crystal	symmetry	case	functional	remark	energy of substitution [eV]
Li3CaMnN3	R-3, no. 148	Cu at the Ca position, 1 of 4 replaced	r2SCAN	doubtful: it includes the strain energy of another functional's geometry	4.09
YGe2NbO8	I-4, no. 82	In at the Ge position (site 1 of 2), 1 of 4 replaced	LDA	doubtful: it includes the strain energy of another functional's geometry	1.95
SnSi2O6	C2, no. 5	In at the Sn position, 1 of 4 replaced	LDA	doubtful: it includes the strain energy of another functional's geometry	2.15
In4SeS3	Pm	Br substituting for Se, 1 in 4	PBEsol	doubtful: it relaxed to a cell whose proportions differ from the given one's by over 8%	0.05